With r2SCAN+rVV10, we obtain for In2TlNaI4 in P2/m a volume of 39.4 Å³ per atom.

With r2SCAN, we obtain for GaRuFeTi in I-4m2 a volume of 13.4 Å³ per atom.